- wurtzite GaN (P63mc), Ca on Ga's site next to Mg on Ga's site, in its lowest form at each charge: r2SCAN meta-GGA (remark: the pair may not be bound; not checked against measurements) min eig(P_ij), elastic dipole tensor, q = -2, E_F − E_VBM = 0 (positive for expansion) 16.6 eV, elastic dipole tensor, middle principal component, q = -2, E_F at VBM, positive if the defect expands the lattice 17.8 eV, maximum eigenvalue of the elastic dipole tensor P_ij for q = -2 and E_F = E_VBM (positive = expansive) 18.3 eV
- rocksalt MgO, Pd interstitial defect, in the lowest form on its migration path: HSE06 hybrid DFT (remark: not checked against measurements) min eig(P_ij), elastic dipole tensor, q = +2, E_F − E_VBM = 0 (positive for expansion) 13.2 eV, elastic dipole tensor, middle principal component, q = +2, E_F at VBM, positive if the defect expands the lattice 39.9 eV, maximum eigenvalue of the elastic dipole tensor P_ij for q = +2 and E_F = E_VBM (positive = expansive) 43.8 eV
- Si₂N₂O (Cmc2₁, No. 36), silicon–oxygen divacancy (V_Si–V_O), in its lowest form at each charge: HSE06 hybrid DFT (remark: not checked against measurements) min eig(P_ij), elastic dipole tensor, q = -2, E_F − E_VBM = 0 (positive for expansion) 4.8 eV, elastic dipole tensor, middle principal component, q = -2, E_F at VBM, positive if the defect expands the lattice 11.3 eV, maximum eigenvalue of the elastic dipole tensor P_ij for q = -2 and E_F = E_VBM (positive = expansive) 12.7 eV
- fcc Au, Zn-vacancy complex (V_Au–Zn_Au), in the lowest form on its migration path: r2SCAN meta-GGA (remark: a rival form or path lies close; the same calculation in PBEsol missed its lab check) lowest principal elastic dipole moment (positive sign: defect expands the lattice) -10.6 eV, second-largest principal component of the elastic dipole tensor (positive if the defect expands the lattice) -10.4 eV, largest eigenvalue of the defect force-dipole tensor (positive when the defect expands the lattice) -10.4 eV
- ordered Hf₀.₅Zr₀.₅O₂ (Pc, No. 7), Sc-N pair (Sc_Hf–N_O), an ordered alloy, in its lowest form at each charge: r2SCAN meta-GGA (remark: not checked against measurements) min eig(P_ij), elastic dipole tensor, q = +2, E_F − E_VBM = 0 (positive for expansion) -0.8 eV, elastic dipole tensor, middle principal component, q = +2, E_F at VBM, positive if the defect expands the lattice 5.9 eV, maximum eigenvalue of the elastic dipole tensor P_ij for q = +2 and E_F = E_VBM (positive = expansive) 11.5 eV
- zincblende GaAs, Ta interstitial defect, in its lowest form at each charge: HSE06 hybrid DFT lowest eigenvalue of the elastic dipole tensor in charge state 0 (positive for lattice expansion) 3.9 eV, middle principal value of the elastic dipole tensor P_ij at q = 0 (positive = expands the crystal) 3.9 eV, P_1 in the 0 charge state (elastic dipole principal values ordered P_1 ≥ P_2 ≥ P_3, positive for dilatation of the crystal) 8.7 eV
- zircon (ZrSiO₄), N-F pair (N_O–F_O), in its lowest form at each charge: DD-r2SCAN (remark: not checked against measurements) lowest eigenvalue of the elastic dipole tensor in charge state 0 (positive for lattice expansion) 2.0 eV, middle principal value of the elastic dipole tensor P_ij at q = 0 (positive = expands the crystal) 2.9 eV, P_1 in the 0 charge state (elastic dipole principal values ordered P_1 ≥ P_2 ≥ P_3, positive for dilatation of the crystal) 9.3 eV
- BN (F-43m, No. 216), Co interstitial defect, in the lowest form on its migration path: GGA-PBEsol (remark: a rival form or path lies close; not checked against measurements) min eig(P_ij), elastic dipole tensor, q = +1, E_F − E_VBM = 0 (positive for expansion) 26.8 eV, elastic dipole tensor, middle principal component, q = +1, E_F at VBM, positive if the defect expands the lattice 40.3 eV, maximum eigenvalue of the elastic dipole tensor P_ij for q = +1 and E_F = E_VBM (positive = expansive) 40.3 eV